Computed values

[PBEsol ΔSCF on r2SCAN+rVV10 geometries] α-cristobalite SiO2(101) with 4.9 single silanols per nm², C atom (in C9H17N2O3Zr; bonded to 3 H and N; one of 3 alike) of the adsorbed product of the step O-Zr(C5H5)(NMe2)2* + O3 → O-Zr(C5H5)(NMe2)(NMeCH2-OOOH)* (earlier: ZrCp(NMe2)3 binds at O-H and loses NMe2 as HNMe2), coverage 0.61 per nm² (remark: not checked against measurements; the product may have lower forms): C 1s core-level shift relative to C bonded to 3 H and N in gas-phase ZrCp(NMe2)3 = 0.40 eV
[HSE06 ΔSCF on r2SCAN+rVV10 geometries] F-terminated m-HfO2(-111) (18.3 F nm⁻²), C atom (bonded to 3 H and C; one of 3 alike) of intact adsorbed dicobalt hexacarbonyl tert-butylacetylene, areal coverage of 0.76 per square nanometer (remark: not checked against measurements; the surface is metastable, as it has a lower form; a bond of the surface opens; less sure, as electrons probably drifted into a level that the hole pulls down): core-level C 1s binding-energy shift (relative to C bonded to 3 H and C in gaseous CCTBA) = 0.20 eV